[r²SCAN+rVV10] Ni3AuC (#221): formation energy per atom = 0.09 eV/atom
[HSE] Ti7Ni (#229): formation energy per atom = 0.14 eV/atom
[LDA] Ga6AlNSb6 (#44) (remark: doubtful: it includes the strain energy of another functional's geometry): formation energy per atom = -0.12 eV/atom
[PET-OMat-S (machine-learned potential)] Mg4As2N (#139): formation energy per atom = -0.58 eV/atom
[r²SCAN] BaMn2Sn2 (#139): formation energy per atom = -0.45 eV/atom
[PET-OMat-S (machine-learned potential)] CdTaNi2 (#123): formation energy per atom = -0.13 eV/atom
[TM] Ag5SbO4Se (#129) (remark: doubtful: it includes the strain energy of another functional's geometry): formation energy per atom = -0.46 eV/atom
[SG4] RbPbCl3 (I4/mcm): formation energy per atom = -1.43 eV/atom